Calculated properties

a-SiO₂ surface at a coverage of 4.1 OH/nm², band of the antisymmetric Si-O stretch of O bonded to two Si (one mode per cell) at the reacting site before the step O-H* + O-Si(nPr)Cl2* → (O)2Si(nPr)Cl* + HCl (earlier: Si(nPr)Cl3 binds at O-H and loses Cl as HCl), lateral cell size 1.5 nm² by PBEsol (remark: not checked against measurements; one small patch, and a learned potential made the glass) -> IR intensity per cell from the dynamic dipole normal to the surface 160 km/mol